Computed values

V₈CdIr₇ (Fmmm, no. 69) (short dopant–dopant distance) was studied in r2SCAN meta-GGA, where its near-Fermi-level density of states (DOS, window half-width ≈ 0.4 eV) equals 0.849 states/eV per atom. Within r²SCAN+rVV10+SOC, TaRuPt₂ (P4/mmm, no. 123) is found to have a near-Fermi-level density of states (DOS, window half-width ≈ 0.4 eV) of 0.501 states/eV per atom. Sr substituting for Ca (site 2 of 3) in Ca₅AuZn₄ (P4/mmm, no. 123) (doped with 10% strontium) was studied in PBEsol+SOC, where its near-Fermi-level density of states (DOS, window half-width ≈ 0.4 eV) equals 0.673 states/eV per atom. Within MS2, TaVN (Cm) is found to have a near-Fermi-level density of states (DOS, window half-width ≈ 0.4 eV) of 0.506 states/eV per atom. Within GGA-PBEsol, Ca substituting for Sr in BaSrRhGe (R3m, no. 160) (sublattice concentration 1/7) is found to have a near-Fermi-level density of states (DOS, window half-width ≈ 0.4 eV) of 0.917 states/eV per atom. Hf3Zr3PdSb2 (P31m) was studied in r2SCAN meta-GGA, where its near-Fermi-level density of states (DOS, window half-width ≈ 0.4 eV) equals 0.612 states/eV per atom. A neutral Mg-on-In antisite (site 1 of 2) in Mg₇In₄Sn (P-3m1, no. 164) (48-atom simulation cell) was studied in r2SCAN meta-GGA, where its near-Fermi-level density of states (DOS, window half-width ≈ 0.4 eV) equals 0.321 states/eV per atom. Within r²SCAN+SOC, YNi₂Zn₃ (P6/mmm, no. 191) is found to have a near-Fermi-level density of states (DOS, window half-width ≈ 0.4 eV) of 0.568 states/eV per atom. Within GGA-PBEsol, Al substituting for Mo in AlB2-type MoB₂ (sublattice concentration 1/8) is found to have a near-Fermi-level density of states (DOS, window half-width ≈ 0.4 eV) of 0.422 states/eV per atom. Ga substituting for Zn in CePd₂Zn₃ (P6/mmm, no. 191) (sublattice concentration 1/18) was studied in GGA-PBEsol, where its near-Fermi-level density of states (DOS, window half-width ≈ 0.4 eV) equals 1.829 states/eV per atom, its near-EF spin polarization equals 38.63 %, its net μ_spin per cell equals 4.127 Bohr magnetons and its max. atomic spin moment ms equals 0.556 Bohr magnetons. A neutral Hf-on-Al antisite (12-fold site) in HfCoAl5 (P4/mmm) (28-atom cell) was studied in GGA-PBEsol, where its near-Fermi-level density of states (DOS, window half-width ≈ 0.4 eV) equals 0.414 states/eV per atom. Ca₃LaNi₈ (R3m, no. 160) was studied in TM, where its near-Fermi-level density of states (DOS, window half-width ≈ 0.4 eV) equals 0.803 states/eV per atom. Within GGA-PBEsol, Mn substituting for Ti in TiZnIn₂ (P4/mmm, no. 123) (doped with 25% manganese) is found to have a near-Fermi-level density of states (DOS, window half-width ≈ 0.4 eV) of 0.505 states/eV per atom, a near-EF spin polarization of 16.23 %, a net μ_spin per cell of 3.376 Bohr magnetons and a max. atomic spin moment ms of 3.438 Bohr magnetons. AuSb (P2₁/m, no. 11) was studied in r2SCAN meta-GGA, where its near-Fermi-level density of states (DOS, window half-width ≈ 0.4 eV) equals 0.391 states/eV per atom. Ti₇CuAl₆ (P2/m, no. 10) was studied in r2SCAN meta-GGA, where its near-Fermi-level density of states (DOS, window half-width ≈ 0.4 eV) equals 0.856 states/eV per atom. Within r2SCAN meta-GGA, a neutral Mn-on-Zn antisite in MnAgZn (P4/nmm, no. 129) (24-atom simulation cell) (remark: doubtful) is found to have a near-Fermi-level density of states (DOS, window half-width ≈ 0.4 eV) of 0.508 states/eV per atom, a near-EF spin polarization of -8.09 %, a net μ_spin per cell of 2.39 Bohr magnetons and a max. atomic spin moment ms of 3.894 Bohr magnetons. Within DFT-LDA, Ti₂Sn₃Se₁₀ (C2/m, no. 12) is found to have a near-Fermi-level density of states (DOS, window half-width ≈ 0.4 eV) of 0.434 states/eV per atom. A neutral vacancy on the Si sublattice (next to 2 Mo, 6 Si, 2 Ta and 2 Ti) in TiMo₂TaSi₄ (Pmm2, no. 25) (32-atom simulation cell) was studied in MS-B86bl, where its near-Fermi-level density of states (DOS, window half-width ≈ 0.4 eV) equals 0.516 states/eV per atom. Within HSE06 hybrid DFT, Hf₆RuS (P-1, no. 2) is found to have a near-Fermi-level density of states (DOS, window half-width ≈ 0.4 eV) of 0.427 states/eV per atom. MnCoPd₃Ni₃ (P4mm, no. 99) was studied in GGA-PBEsol, where its near-Fermi-level density of states (DOS, window half-width ≈ 0.4 eV) equals 1.171 states/eV per atom, its near-EF spin polarization equals -46.69 % and its max. atomic spin moment ms equals 3.480 Bohr magnetons. Within r2SCAN meta-GGA, Nb substituting for Mo (site 3 of 5) in TaWMo₁₄ (P4/mmm, no. 123) (sublattice concentration 1/28) is found to have a near-Fermi-level density of states (DOS, window half-width ≈ 0.4 eV) of 0.510 states/eV per atom. Ti₂WC₂ (R3m, no. 160) was studied in r2SCAN meta-GGA, where its near-Fermi-level density of states (DOS, window half-width ≈ 0.4 eV) equals 0.274 states/eV per atom. Within DFT-LDA, hexagonal close-packed Pd is found to have a near-Fermi-level density of states (DOS, window half-width ≈ 0.4 eV) of 1.923 states/eV per atom. Within LAK, YbMgGe (Pnma, no. 62) is found to have a near-Fermi-level density of states (DOS, window half-width ≈ 0.4 eV) of 0.092 states/eV per atom. Within GGA-PBEsol, Pd substituting for Pt in Pt2NiAl3 (P-4m2) (1 in 8) is found to have a near-Fermi-level density of states (DOS, window half-width ≈ 0.4 eV) of 0.508 states/eV per atom. Within GGA-PBEsol, In substituting for Al (8-fold site) in MoRu₅Al₄ (P4/mmm, no. 123) (sublattice concentration 1/16) is found to have a near-Fermi-level density of states (DOS, window half-width ≈ 0.4 eV) of 0.710 states/eV per atom. Within HSE06 hybrid DFT, Ca substituting for Sr (site 1 of 2) in Sr₃Zr₂RuO₉ (P4/mmm, no. 123) (sublattice concentration 1/6) is found to have a near-Fermi-level density of states (DOS, window half-width ≈ 0.4 eV) of 0.104 states/eV per atom, a near-EF spin polarization of -91.68 %, a net μ_spin per cell of 4.079 Bohr magnetons and a max. atomic spin moment ms of 1.303 Bohr magnetons. ordered Ti₂PtSi₀.₅Ge₁.₅ (Amm2, no. 38) was studied in rev-vdW-DF2, where its near-Fermi-level density of states (DOS, window half-width ≈ 0.4 eV) equals 0.686 states/eV per atom. Within rVV10, Zr3SSe4Te (P3m1) is found to have a near-Fermi-level density of states (DOS, window half-width ≈ 0.4 eV) of 0.198 states/eV per atom. Within r²SCAN+SOC, O substituting for N (next to 3 Hf and 3 Ti) in HfZrTi2N4 (R-3m) (25% O) is found to have a near-Fermi-level density of states (DOS, window half-width ≈ 0.4 eV) of 0.400 states/eV per atom. Pd substituting for Cu in RuIrCuAl (P4mm) (1 in 8) was studied in GGA-PBEsol, where its near-Fermi-level density of states (DOS, window half-width ≈ 0.4 eV) equals 0.697 states/eV per atom. 1T-NbTe2 (P-3m1) was studied in rVV10, where its near-Fermi-level density of states (DOS, window half-width ≈ 0.4 eV) equals 0.631 states/eV per atom.